Simulation summary

Q: What does HSE12s give for Bi1 La1 Te1 in Pnma?
A: The calculated energy band gap is 0.41 eV.